formula	space group	method	ordinary index n_o at 589 nm (E ⊥ c)	n_c(589 nm)
FrK2PdF5	P4/mbm	r2SCAN shifted to the HSE06 gap	1.57	1.59